Simulation summary

- wurtzite MgTe, Mo substitutional on Mg (Mo(Mg)), 1 in every 24 substituted: DFT-LDA (remark: doubtful) theoretical widest gap near the Fermi level 0.707 eV [observed: undoped MgTe (β, wurtzite, P63mc): band gap = 3.49 eV (direct)]
- InGa₄Bi(112̄0) slab (space group P6/mmm), 11.8 Å slab: WC (remark: doubtful: it includes the strain energy of another functional's geometry) surface energy 0.50 J/m²
- MgNiP₂O₇ (space group C2), S substitutional on O (S(O)) (site 1 of 4), 1 in every 21 substituted: DFT (PBEsol) net spin moment of the cell 6 μB, largest spin moment on one atom 1.631 μB
- BaAu₂SiS₂Se₂ (space group P2₁2₁2): DFT (r2SCAN) formation energy -0.94 eV per atom
- FeRh₅Ga₄(110) slab (space group P4/mmm), 8.4 Å slab: SevenNet-0 (machine-learned potential) surface energy 1.43 J/m²
- Ir₃PtCu₄ (space group C2/m): DFT (PBEsol) density of states within about 0.4 eV of the Fermi level 1.108 states/eV per atom
- ScZnIn(101̄0) slab (space group P6̄2m), 19.7 Å slab: DFT-LDA theoretical band gap 0.00 eV
- Zr3PtCu2Al3 (space group P31m), neutral Pt-on-Al antisite, 27-atom cell, from the pure elements: PET-OMAD-S (machine-learned potential) formation energy -0.27 eV
- MoSSe (space group Pnnm), two-dimensional structure, 3-layer-thick film: HSE06+D3 mean distance to the nearest neighbour 2.421 Å, height between the outermost atoms 16.32 Å, mean spacing of the layers 6.457 Å
- Ca₃AgAu₂PSb₂ (space group Amm2): DFT (PBEsol) formation energy -0.75 eV per atom
- Ir5InGa4 (space group P4/mmm): vdW-DF2 density of states within about 0.2 eV of the Fermi level 0.284 states/eV per atom
- LaPtAlSi₂(100) slab (space group I4mm), 6.5 Å slab: DFT (r2SCAN) work function 3.93 eV